- eta-carbide-type OZn₃Zr₃, gap: HSE06, wavelength: 193, period: 100, width: 30, height: 150: Meep, on PBEsol wire-grid PER at 193 nm 14.2 dB, transmission of the wire grid at 193 nm 31 %
- Ge₂InMg₂ (P4/mbm): r²SCAN, with independent particles film extinction coefficient at 193 nm 2.17, refractive index n of the film at 193 nm 0.48
- As₂K₂Si (Ibam), (130) slab: r²SCAN+rVV10 E_surf 0.34 J/m²
- Co₅Ga₄Mn (R3̄m), (011̄2) slab: DFT-r2SCAN workfunction 4.44 eV
- AgGaMgTe₃ (C222₁): r²SCAN+rVV10 bulk modulus B_0 45 GPa
- Ir₂Ni (Immm): DFT-r2SCAN bulk modulus B_0 330 GPa
- O₄PbZr (P2/c), wavelength: 248, thickness: 2000, diameter: 50, bias: 3, gap: HSE06, bands: semilocal: AMSET (on r²SCAN's bands) μ_e in the photodiode 67.5 cm2/V·s, hole mobility in the photodiode 5.8 cm2/V·s
- F₆H₆O₂Ti (P321): r²SCAN+rVV10 calculated VBM–CBM gap 5.42 eV
- OTi₄ (P2/c): DFT-r2SCAN magnetic moment 0.00 μ_B/atom
- AgY₄Zn₃ (R3̄m): r²SCAN+rVV10 intermediate-to-maximum principal plasma frequency ratio 1, α_sol (flat surface) 47 %, visible light transmission (VLT) at 10 nm film thickness 32 %, plasmonic quality factor −ε_1/ε_2 at 633 nm 0.00, R at 633 nm 48 %, difference in %R between polarizations (λ = 633 nm) 2 points
- AgAsIn₂Te₂ (I4̄m2): DFT-r2SCAN ΔE_f -0.37 eV atom⁻¹
- C₄Hf₆Pt (Cmcm): DFT-r2SCAN mean free path above which phonons carry half of the heat at 300 K (Boltzmann transport, r²SCAN) 48.7 nm, r2SCAN BTE 4ph share of heat-carrying phonon scattering at T = 300 K 5.0 %
- Be₁₃Zr (Fm3̄c): DFT-r2SCAN volume 8.9 Å³ per atom
- Ag2InGaTe4 (I-4): strained cells' stresses (r²SCAN) P-wave modulus M as provided to AMSET 65 GPa
- CaO₆SnTi₂ (Amm2): DFT-HSE06 magnetic moment 0.00 μ_B/atom
- BiSc(BO3)2 (R-3): AMSET without the carriers' screening of phonons (r²SCAN's bands fitted to HSE06's, with spin-orbit coupling) relative contribution of polar optical phonons to electron scattering in the pure crystal at 300 K 92 %, AMSET peak σS² along the most favourable axis divided by σS² along the least favourable axis at equal n-type doping and 300 K 1.2, maximum n-type power factor along the best axis at 300 K (AMSET) 3.3 μW/(cm K²), electron conductivity σ_n at 300 K (10¹⁹ electrons/cm³, AMSET) 9 S/cm, electron mobility at n = 10¹⁹ cm⁻³ and 300 K (AMSET) 5 cm2/V·s
- epsilon-FeSi (P213), (210) surface: DFT-r2SCAN workfunction 4.72 eV
- AsBi₂Se (R3̄m): r²SCAN+rVV10 volume 27.1 Å³ per atom
- Hf₄N₅Zr₄ (Pmm2): DFT-r2SCAN magnetic moment 0.00 μ_B/atom
- Bi₃Dy₄Te (I4/mmm): phonons alone in r²SCAN, at 300 K 300 K mean free path of conduction electrons 12.6 nm
- Y3MgC (Pm-3m): DFT-r2SCAN r.m.s. velocity on the Fermi surface 3.36 10⁵ m/s, ħω_p,a 2.11 eV, plasma energy along the b direction 2.11 eV, c-axis plasma energy ħω_p 2.11 eV
- C₂TiV₃Zn₂ (P3m1): DFT-r2SCAN modulus of rigidity 104 GPa, Young's modulus (Y) 256 GPa
- stannite CuGaSe₄Zn₂ (I4̄2m), temperature: 600, bands: hse06, carriers: holes, doping: 19: perturbation theory (r²SCAN) ε_∞ used in AMSET 7.7
- ordered Ba₀.₂₅Sr₀.₇₅O (Pm3̄m), temperature: 300: Boltzmann equation in the hybrid HSE06 orientationally averaged κ_ph at T = 300 K from the BTE with HSE06 force constants 3.79 W/(m K), min. principal κ_L (300 K, BTE, HSE06) 3.79 W/(m K), lattice thermal conductivity anisotropy ratio κ_max/κ_min at 300 K (BTE, HSE06) 1.00, average phonon broadening relative to mode frequency at 300 K from the BTE with the HSE06 hybrid functional 6.30 %, fractional contribution of the wave-like channel to κ_ph at T = 300 K (BTE, HSE06 force constants) 8.44 %